DFT results

hybrid DFT (HSE06) gives P on Si's site next to Ti on Si's site in β-Si3N4 (P63/m) (charge -2, spin 1/2, about C1 symmetry, nucleus: Si with 4 N at 1.67 to 1.75 Å, 3.1 Å from the atom with the most spin) (remark: the isotropic part lacks core polarization) a principal ²⁹Si hyperfine value (smallest in size) of -16.3 MHz, a principal ²⁹Si hyperfine value (middle in size) of -16.7 MHz and a principal ²⁹Si hyperfine value (largest in size) of -20.0 MHz.